Simulation summary

RPBE on rescaled r2SCAN geometries gives the point defect Bᵢ in CuAl₂ (copper dialuminide) (space group I4/mcm) (B₂H₆/H₂ atmosphere at 1 bar per gas, in the absence of compound formation) (remark: not checked against measurements; beyond the dilute limit, so only a formal value) a log10 of the solubility in B atoms per host atom (400 °C) of -1.6 and a log10 of the solubility in B atoms per host atom (800 °C) of 1.2.
a collision-limit estimate on ωB97M(2)//PBE0-D3(BJ) gives the gas-phase reaction [FeI2]2 → 2 FeI2 (remark: not checked against measurements; a ground state's spin is unsure) a log10 of an upper bound on the high-pressure rate constant in s⁻¹ (200 °C) of -0.3, a log10 of an upper bound on the high-pressure rate constant in s⁻¹ (300 °C) of 3.0 and a log10 of an upper bound on the high-pressure rate constant in s⁻¹ (400 °C) of 5.3.
ωB97M-V/SMD//B3LYP-D4 gives the intermediate in the aqueous oxidation of the Si-H bond of Si(OH)-H on an edge of a ten-atom cage cut from silicon and capped with H, as on a (100) face (a cluster model of silicon) by H2O2 (3 further explicit waters, etchant at 1 mol/L, multistep oxidation; at this point: adduct) a Si-H Wiberg bond order (bond to the leaving group) of 0.78, an intrinsic atomic orbital charge on the central Si of 0.80 e and an intrinsic atomic orbital charge on the leaving H of -0.26 e.
rev-vdW-DF2//r2SCAN+rVV10 predicts that AlCl₃ adsorption on OH- and H-covered Si(100)-2×1, one OH and one H per dimer, all OH on the same side of the row (coverage 0.85 × 10¹⁴ cm⁻², molecular state) (remark: not checked against measurements; counts from the monomer, though the vapour can be largely dimers) has an adsorption energy (negative if bound) of -1.84 eV.
r2SCAN-D4/SMD//B3LYP-D4 with 12 explicit outer waters gives the loss of H⁺ and H₂O from [Sn(C₃H₄N₂)(H₂O)₃]²⁺ to give [Sn(C₃H₄N₂)(OH)(H₂O)]⁺ in aqueous solution (ligand, in any protonation state: imidazole) (remark: the same calculation in ωB97M-V/SMD missed its lab check; the method's mean absolute error on like measurements is 2.6 log units) a pKa at 25 °C of -2.5.
r2SCAN ΔSCF gives an In atom (neighbours O at 2.05, 2.08, 2.16, 2.22 and 2.25 Å; nearest metal Zn at 3.02 Å; 2.57 Å from the defect) at interstitial H (charge +1; as a hydroxyl; nearest metals In at 2.6 Å, Ga at 2.6 Å, In at 2.6 Å, Ga at 2.6 Å and In at 2.9 Å) in non-crystalline In–Ga–Zn oxide with [In]:[Ga]:[Zn] = 2:1:1 (remark: not checked against measurements; a learned potential made the glass; includes a lasting rearrangement of the glass; without the cell's charged background, about 0.2 eV higher per unit of positive charge) a core-level In 3d binding-energy shift (relative to its element's mean in the defect-free film) of -0.04 eV.
dielectric-dependent range-separated hybrid r2SCAN gives Si interstitial inside the layer of free-standing monolayer 2H-WS₂ a most stable charge with Fermi level in mid gap of 0.00 e, a highest stable charge of 1 e and a lowest stable charge of -1 e.
rev-vdW-DF2//r2SCAN+rVV10 predicts that the reaction O-[C4H12NSi]* + HfI4 → O-HfI3* + [C4H12NSi]I at a full inhibitor layer of bis(dimethylamino)dimethylsilane (bound by SiMe2(NMe2)2 + H* → SiC4H12N* + C2H7N; 2.1 per nm²) on amorphous SiO₂ surface with an OH density of 4.1 nm⁻² (in-plane cell area 1.45 nm²) (remark: not checked against measurements; one patch of a glass that a learned potential made; the slab has a lower form) has a transition-state energy (relative to the separated reactants) of 1.23 eV, an activation barrier (from the adsorbed state) of 1.49 eV, a reaction energy (from the separated reactants to the adsorbed products) of 0.82 eV and a reaction energy (from the separated reactants to the separated products) of 0.12 eV.
ωB97M-V//ωB97X-D3(BJ) gives gaseous MoCl3(NEt2) (name: trichloro(diethylamido)molybdenum) a change in the cation's energy on relaxing from the neutral's geometry of -0.43 eV and a change in the anion's energy on relaxing from the neutral's geometry of -0.73 eV.
r2SCAN+rVV10//rev-vdW-DF2 predicts that the reaction CH2C* + O* → CHC* + OH* on Cu(111) (remark: not checked against measurements) has a reaction energy (each species adsorbed separately) of -0.42 eV.
r²SCAN predicts that Pca2₁ HfO₂ with 6.25% B on cation sites, compensated by vacancies on 1.56% of O sites (no applied stress, random alloy modelled by one Hf₃₀B₂O₆₃ SQS, single-domain, axis convention: 1 the longest axis, 3 parallel to P on the fluorite-referenced branch) (remark: not checked against measurements) has a piezoelectric constant e33 of -1.22 C/m², a piezoelectric constant e31 of -1.63 C/m², a piezoelectric constant e32 of -1.40 C/m², a piezoelectric constant e15 of -0.12 C/m² and a piezoelectric constant e24 of 0.50 C/m².
HSE gives the point defect B_Be in wurtzite beryllium oxide (remark: the host's gap may be too narrow; this method missed its lab check) a transition level above valence band (+1/-1) of 7.41 eV and a transition level below conduction band (+1/-1) of 2.16 eV.
r²SCAN gives Se on N's site in β-Si3N4 (space group P63/m) (on the N site with 3 Si neighbours at a mean 1.74 Å, net spin 0 μB at charge -1 and 1 μB at charge -2, in a metastable form at charge -1) (remark: it has rearranged away from the named sites; one charge is never the lowest (negative U); such values missed their lab check) an emission width at 0 K (hole capture at charge -2) of 0.45 eV.
PBE0-D3(BJ) gives the gas-phase reaction Fe(dmap)3 → Fe(dmap)2 + dmap (dmap: 1-dimethylamino-2-propoxo) (remark: not checked against measurements; a ground state's spin is unsure) a bond dissociation enthalpy at 298 K of 245.2 kJ/mol and a reaction entropy at 298 K and 1 bar of 222 J/(mol K).
ωB97M-V//ωB97X-D3(BJ) gives gaseous MoOCl(OiPr) (name: chloro(isopropoxo)oxomolybdenum) a ground-state spin multiplicity of 3.
HSE06 ΔSCF on r2SCAN geometries predicts that an In atom (with a share of the trapped electrons; neighbours O at 2.16, 2.20, 2.27, 2.36 and 2.44 Å; nearest metal Zn at 3.07 Å; 1.9 Å from the defect) at an O vacancy (charge 0; the missing O was bonded to 2 In and 1 Zn; nearest metals Zn at 1.6 Å, In at 1.9 Å, In at 2.3 Å, Zn at 2.7 Å and Zn at 3.1 Å) in amorphous In-Zn mixed oxide with a molar In-to-Zn ratio of 1:3 (remark: not checked against measurements; a learned potential made the glass; it may ionize in a larger cell) has a core-level In 3d binding-energy shift (relative to its element's mean in the defect-free film) of -0.53 eV.